hexagonal TiPdGe (#189); PET-MAD-S 1.6 (machine-learned potential); enthalpy of formation -0.7 eV/atom
rhombohedral LiMnCl₃ (#148); SCAN (remark: doubtful: it includes the strain energy of another functional's geometry); enthalpy of formation -1.8 eV/atom
high-pressure δ-V₂O₅; SCAN+rVV10 (remark: doubtful: it includes the strain energy of another functional's geometry); enthalpy of formation -2.5 eV/atom; vs observed: V2O5 (orthorhombic, Pmmn): formation enthalpy -1551 kJ/mol (298 K)
tetragonal MgTiTa (#129); LDA; enthalpy of formation 0.1 eV/atom
tetragonal Mg₂Sc₂Co (#139); LDA (remark: doubtful: it includes the strain energy of another functional's geometry); enthalpy of formation -0.2 eV/atom
cubic AcOH (#216); TM; enthalpy of formation -2.2 eV/atom
monoclinic LaY₄As₅ (#12); r²SCAN; enthalpy of formation -1.8 eV/atom
FeSi-type PdAl; LDA (remark: doubtful: it includes the strain energy of another functional's geometry); enthalpy of formation -1.0 eV/atom; vs observed: PdAl (phase not stated): formation enthalpy -180 kJ/mol
orthorhombic K₂TeI₂Br₂ (#69); r²SCAN; enthalpy of formation -1.3 eV/atom
Sc2Ag2Al (Cmmm); GGA-PBEsol; enthalpy of formation -0.3 eV/atom
monoclinic ordered BaLaSi₀.₅Ge₁.₅ (#8); MS-B86bl (remark: doubtful: it includes the strain energy of another functional's geometry); enthalpy of formation -0.7 eV/atom
tetragonal TiZnIn₂ (#123); HSE; enthalpy of formation -0.1 eV/atom
orthorhombic CuAsTe₃ (#36); LDA (remark: doubtful: it includes the strain energy of another functional's geometry); enthalpy of formation 0.1 eV/atom
tetragonal V₂MoSi (#131); HSE; enthalpy of formation -0.5 eV/atom
tetragonal TiCo₈ (#139); PET-OMat-S (machine-learned potential); enthalpy of formation -0.1 eV/atom
orthorhombic ordered Sn₀.₂₅Si₀.₂₅Ge₀.₅C (#24); HSE; enthalpy of formation 0.3 eV/atom
hexagonal ZrTaAlC (#186); r2SCAN+SOC (remark: doubtful: it includes the strain energy of another functional's geometry); enthalpy of formation -0.7 eV/atom
Sc8ZnCuSe2S4 (C2/m); N12 (remark: doubtful: it includes the strain energy of another functional's geometry); enthalpy of formation -1.3 eV/atom
cubic Ti₄NiPt₃Ge₄ (#215); HSE; enthalpy of formation -1.0 eV/atom
cubic Hf₃Au₂Al (#227); MACE-MPA-0 (machine-learned potential); enthalpy of formation -0.4 eV/atom
monoclinic Co₂Ni₂CuRu₂ (#6); SevenNet-0 (machine-learned potential); enthalpy of formation 0.1 eV/atom
triclinic Cr₅WOs₂S₈ (#1); r²SCAN; enthalpy of formation -0.3 eV/atom
Co2Cu2Ni (C2/m); rev-vdW-DF2 (remark: doubtful: it includes the strain energy of another functional's geometry); enthalpy of formation 0.1 eV/atom
trigonal Co₂PtTe₆ (#162); PET-OMat-S (machine-learned potential); enthalpy of formation -0.3 eV/atom
monoclinic Pt₂Ni₂Cu₅Al (#5); GGA-PBEsol; enthalpy of formation -0.2 eV/atom
hexagonal Co₅Cu (#187); r²SCAN; enthalpy of formation 0.0 eV/atom
monoclinic ordered TiTe₁.₅Se₁.₅ (#6); rev-vdW-DF2; enthalpy of formation -0.7 eV/atom
monoclinic Ca₂LaYAl₄Si₄ (#12); SevenNet-0 (machine-learned potential); enthalpy of formation -0.5 eV/atom
monoclinic Mo₃S₄Te₂ (#8); rVV10; enthalpy of formation -0.7 eV/atom
CrB-type TiB; HSE (remark: doubtful: it includes the strain energy of another functional's geometry); enthalpy of formation -0.9 eV/atom; vs observed: TiB (Pnma): formation enthalpy -0.83 eV/atom (298 K, high-temperature equilibrium)
La5NS4 (R-3m); GGA-PBEsol; enthalpy of formation -2.1 eV/atom
Sc5Sb4Te (I4/m); MACE-MPA-0 (machine-learned potential); enthalpy of formation -1.0 eV/atom